First-principles data

| Crystal | Case | Theory | Remark | Spontaneous polarization normal to (001) [μC/cm²] |
|---|---|---|---|---|
| bulk tetragonal BaTiO3 (space group P4mm) | at -3% biaxial strain in its (001) plane | r²SCAN+rVV10 | not checked against measurements | 52.2 |